Calculated properties

Zr3Nb2MoN6 (P-6m2) was studied in HISS, where its D(E) averaged from about 0.4 eV below to about 0.4 eV above EF equals 0.310 states/eV per atom.
In3GaSbAs3 (Pm) was studied in r2SCAN meta-GGA (remark: doubtful: the gap is so narrow that the bands may be inverted), where its mh* (harmonic average over directions) equals 0.181 mₑ.